Computed values

| crystal | symmetry | system | method | remark | result |
|---|---|---|---|---|---|
| VMn2Se3 | Pm | Os substituting for Mn (8-fold site), 1 in 8 | rVV10 | - | unit cell dimension a 7.126 angstrom; lattice constant b 3.508 angstrom; lattice parameter c 9.788 angstrom; mean distance between the dopant and its 8 nearest neighbours 2.582 angstrom; per-atom volume change ΔV/V_0 -1.506 % |
| Ir3 Mn1 | P63/mmc | - | PBEsol | not the ground state | v_t (polycrystal) 2.895 km/s; Debye temperature derived from elastic moduli 404.9 K |